DFT results

| crystal | space group | case | method | E_surf [J/m2] |
|---|---|---|---|---|
| Se6 Sn5 (001) surface | C2/m | top layer a half-occupied layer of Sn, then Se | r2SCAN+rVV10 | 0.33 |
| LiCoF4 | P21/c | (11-1) surface, ending in F over LiCoF2 | r2SCAN+U | 0.53 |
| Se4 Ti1 Zr1 (001) surface | P2/m | top layer 2 Se, then ZrTi | r2SCAN+rVV10 | 0.17 |
| B1 Gd1 Ni4 (10-11) surface | P6/mmm | top layer a half-occupied layer of Gd, then Ni | r²SCAN | 2.09 |